Calculated properties

formula	space group	system	theory	remark	result
orthorhombic Al4GaAs4Sb	Imm2, no. 44	-1.5% biaxial strain in the (001) plane	DFT-PBEsol	-	E_strain 3.618 meV atom⁻¹; direction-averaged in-plane stress σ_ip (positive for tension) -1.607 GPa
monoclinic niobium diphosphide	C2/m, no. 12	-1% biaxial strain in the (010) plane	DFT-PBEsol	-	E_strain 4.156 meV atom⁻¹; direction-averaged in-plane stress σ_ip (positive for tension) -4.314 GPa
orthorhombic Cu4Ag3Pt	Pmm2, no. 25	+0.5% biaxial strain in the (100) plane	MACE-MPA-0 (machine-learned potential)	-	E_strain 0.241 meV atom⁻¹; direction-averaged in-plane stress σ_ip (positive for tension) 0.509 GPa
hexagonal Au5Mo	P-62m, no. 189	+1% biaxial strain in the (0001) plane	MACE-MPA-0 (machine-learned potential)	-	E_strain 1.935 meV atom⁻¹; direction-averaged in-plane stress σ_ip (positive for tension) 1.706 GPa
Zr5Te4	I4/m	-4.5% biaxial strain in the (001) plane	CHGNet 0.3.0 (machine-learned potential)	-	E_strain 20.42 meV atom⁻¹; direction-averaged in-plane stress σ_ip (positive for tension) -2.625 GPa
rhombohedral AlInS3	R3c, no. 161	+2% biaxial strain in the (0001) plane, other dimensions held	WC	-	E_strain 10.17 meV atom⁻¹; direction-averaged in-plane stress σ_ip (positive for tension) 4.140 GPa
hexagonal PdNiPt8La2	P6/mmm, no. 191	-2% biaxial strain in the (10-10) plane	PET-OMAD-S (machine-learned potential)	-	E_strain 12.80 meV atom⁻¹; direction-averaged in-plane stress σ_ip (positive for tension) -5.807 GPa
cubic Hg3CdS4	P-43m, no. 215	-1.5% biaxial strain in the (110) plane	Stillinger-Weber (force field)	-	E_strain 4.025 meV atom⁻¹; direction-averaged in-plane stress σ_ip (positive for tension) -1.729 GPa
rhombohedral GaZnScO4	R3m, no. 160	+2.4% biaxial strain in the (0001) plane	DFT-r2SCAN	-	E_strain 11.47 meV atom⁻¹; direction-averaged in-plane stress σ_ip (positive for tension) 6.551 GPa
γ-trititanium pentoxide	C2/c, no. 15	+4.5% shear strain between [010] and [100]	DFT-PBEsol	-	E_strain 4.905 meV atom⁻¹; σ_shear 3.131 GPa
tetragonal Ga5InAg	P4/mmm, no. 123	+1.2% biaxial strain in the (110) plane	DFT-HSE06	doubtful	E_strain -0.158 meV atom⁻¹
tetragonal titanium orthosilicate	I41/a, no. 88	+1.5% uniaxial strain along [110]	MACE-MPA-0 (machine-learned potential)	-	E_strain 1.667 meV atom⁻¹; uniaxial stress σ (positive in tension) 3.940 GPa
C40 niobium disilicide	P6222, no. 180	+3% biaxial strain in the (10-10) plane, other dimensions held	PET-OMat-S (machine-learned potential)	-	E_strain 33.84 meV atom⁻¹; direction-averaged in-plane stress σ_ip (positive for tension) 11.38 GPa
cubic Ni7V	Fm-3m, no. 225	+2% biaxial strain in the (001) plane	MEAM (force field)	-	E_strain 7.425 meV atom⁻¹; direction-averaged in-plane stress σ_ip (positive for tension) 5.338 GPa
rhombohedral PtN2O2	R-3m, no. 166	+1.2% uniaxial strain along [1-100]	MACE-MPA-0+D3(BJ) (machine-learned potential)	doubtful: it relaxed to a cell whose proportions differ from the given one's by over 8%	E_strain 1.098 meV atom⁻¹; uniaxial stress σ (positive in tension) 1.997 GPa
trigonal Tl4Ga3InSe8	P3m1, no. 156	+1% biaxial strain in the (0001) plane, other dimensions held	rev-vdW-DF2	-	E_strain 1.232 meV atom⁻¹; direction-averaged in-plane stress σ_ip (positive for tension) 0.751 GPa
beta-V2O5	P21/m	-1% biaxial strain in the (001) plane	r2SCAN+D3(BJ)	-	E_strain 2.193 meV atom⁻¹; direction-averaged in-plane stress σ_ip (positive for tension) -2.958 GPa
YHf2Al4	I4/mmm	+1.6% biaxial strain in the (001) plane	BEEF-vdW	-	E_strain 6.222 meV atom⁻¹; direction-averaged in-plane stress σ_ip (positive for tension) 3.031 GPa
Mo2SSe2Te	P3m1	+2% biaxial strain in the (0001) plane	r2SCAN+rVV10	-	E_strain 10.51 meV atom⁻¹; direction-averaged in-plane stress σ_ip (positive for tension) 4.047 GPa
cubic iron monoaluminide	Pm-3m, no. 221	+0.8% biaxial strain in the (111) plane	EAM (force field)	-	E_strain 0.956 meV atom⁻¹; direction-averaged in-plane stress σ_ip (positive for tension) 1.393 GPa
monoclinic Pb5S2Se2Te	C2/m, no. 12	-2.25% uniaxial strain along [010], other dimensions held	DFT-r2SCAN	-	E_strain 6.440 meV atom⁻¹; uniaxial stress σ (positive in tension) -3.211 GPa
tetragonal Mo3GeSi5	I4mm, no. 107	+2% biaxial strain in the (110) plane, other dimensions held	PET-OMAD-S (machine-learned potential)	-	E_strain 16.47 meV atom⁻¹; direction-averaged in-plane stress σ_ip (positive for tension) 9.240 GPa
Cu4ZnHgGe2S2Se6	Cm	+1.5% biaxial strain in the (001) plane	SevenNet-l3i5+D3(BJ) (machine-learned potential)	-	E_strain 2.818 meV atom⁻¹; direction-averaged in-plane stress σ_ip (positive for tension) 1.392 GPa
monoclinic MoSr3O6	P21/c, no. 14	-1% biaxial strain in the (100) plane	CHGNet 0.3.0 (machine-learned potential)	-	E_strain 0.994 meV atom⁻¹; direction-averaged in-plane stress σ_ip (positive for tension) -1.055 GPa
monoclinic Nb4CdCaO12	C2/m, no. 12	-0.5% uniaxial strain along [010]	DFT-r2SCAN	-	E_strain 0.201 meV atom⁻¹; uniaxial stress σ (positive in tension) -0.913 GPa
tetragonal ZnBa2F6	I4/mmm, no. 139	-1% biaxial strain in the (110) plane	DFT-r2SCAN	-	E_strain 1.159 meV atom⁻¹; direction-averaged in-plane stress σ_ip (positive for tension) -0.939 GPa
monoclinic ZrHfCu4Se6	Pm, no. 6	+1.6% uniaxial strain along [010]	rev-vdW-DF2	-	E_strain 1.718 meV atom⁻¹; uniaxial stress σ (positive in tension) 1.612 GPa
Cd2Zn3S3Se2	R3m	+2.4% uniaxial strain along [0001]	SevenNet-l3i5 (machine-learned potential)	-	E_strain 3.403 meV atom⁻¹; uniaxial stress σ (positive in tension) 1.937 GPa
monoclinic SnCdPb2Se2S2	Pm, no. 6	+1.6% biaxial strain in the (100) plane	DFT-PBEsol	-	E_strain 2.845 meV atom⁻¹; direction-averaged in-plane stress σ_ip (positive for tension) 1.186 GPa
scheelite-type CaMoO4	I41/a	+2% biaxial strain in the (001) plane	DFT (LDA)	-	E_strain 5.806 meV atom⁻¹; direction-averaged in-plane stress σ_ip (positive for tension) 3.618 GPa
tetragonal ZrSc2Cd	P4/mmm, no. 123	+2.25% biaxial strain in the (001) plane	DFT-r2SCAN	doubtful	E_strain 4.764 meV atom⁻¹
trigonal Al3Pt2	P-3m1, no. 164	+1% uniaxial strain along [11-20]	PET-MAD-S 1.6 (machine-learned potential)	-	E_strain 0.900 meV atom⁻¹; uniaxial stress σ (positive in tension) 1.811 GPa